DFT results

Compound & Space group & Theory & Formation enthalpy [eV atom⁻¹] \\
\hline
I$_2$TeV$_2$ & P6$_3$/mmc, No. 194 & r²SCAN & -0.77 \\